transition-state theory on ωB97M-V//r²SCAN+rVV10 predicts that the reaction O-H* + Ru(cymene)(chd) → O-Ru(cymene)(chd·H)* (Ru(cymene)(chd) = (1,3-cyclohexadiene)(p-cymene)ruthenium) on amorphous SiO2 surface with an OH density of 4.1 nm⁻² (1.45 nm² slab cell, gas phase at 10 Pa) (remark: r2SCAN+rVV10 missed its lab check on sticking probabilities; a lower path may exist; one patch of a glass that a learned potential made; the product can fall back, so it assumes a further step that takes 1 s; the saddle may be that of another motion; the slab has a lower form) has a common logarithm of the net per-site reaction rate in s⁻¹ at 150 °C, competition from other reactions ignored of -2.7, a common logarithm of the net per-site reaction rate in s⁻¹ at 250 °C, competition from other reactions ignored of -4.9, a common logarithm of the net per-site reaction rate in s⁻¹ at 350 °C, competition from other reactions ignored of -6.7 and a common logarithm of the net per-site reaction rate in s⁻¹ at 450 °C, competition from other reactions ignored of -8.0.